Calculated properties

r2SCAN+rVV10 predicts that the reaction [C6H6N]* + HfCl4 → Cl* + [C6H6N]HfCl3 at a full inhibitor layer of aniline (bound by aniline + OH* → C6H6N* + H2O; 3.3 per nm²) on hydroxylated h-La<sub>2</sub>O<sub>3</sub>(0001) with 10.0 OH nm⁻² (cell footprint 1.20 nm²) (remark: not checked against measurements; other bonds change too; the slab has a lower form; the surface has many forms, and lower ones may exist) has a reaction energy between isolated reactants and isolated products of 0.14 eV.

r2SCAN+rVV10 predicts that the reaction MoO2Cl2 → MoO2Cl2* (in which the surface's Ge-Si bond parts) on Si<sub>0.5</sub>Ge<sub>0.5</sub>(100)(2×1) at 1 ML H coverage (one H on each dimer atom) (cell footprint 1.22 nm²) (remark: not checked against measurements; a structure isn't fully relaxed; one random arrangement of the alloy) has a ΔE, separated reactants → adsorbed products, annealed surface of -1.07 eV.

rev-vdW-DF2//r2SCAN+rVV10 predicts that the reaction Hf(NMe2)4 → C8H23HfN4* + H* (by C-H scission; Hf(NMe2)4 = tetrakis(dimethylamido)hafnium) at a full inhibitor layer of butanethiol (bound by BuSH → C4H9S* + H*; 3.6 per nm²) on bare CoSi<sub>2</sub>(111) slab with a Si-Co-Si top trilayer (cell footprint 1.10 nm²) (remark: not checked against measurements; a product has no bond to the surface, and might desorb) has a reaction energy before product desorption, relative to the separated reactants of 0.89 eV.

optB88-vdW//r2SCAN+rVV10 predicts that the reaction [C6H5N]H* + Y(MeCp)3 → [C6H5N]Y(MeCp)2* + MeCpH (Y(MeCp)3 = tris(methylcyclopentadienyl)yttrium) at a full inhibitor layer of aniline (bound by aniline + OH* → C6H6N* + H2O; 4.2 per nm²), less one molecule per cell, on a-HfO<sub>2</sub> with a surface OH coverage of 6.7 per nm² (cell footprint 1.19 nm²) (remark: not checked against measurements; one patch of a glass that a learned potential made) has a reaction energy before product desorption, relative to the separated reactants of 0.06 eV.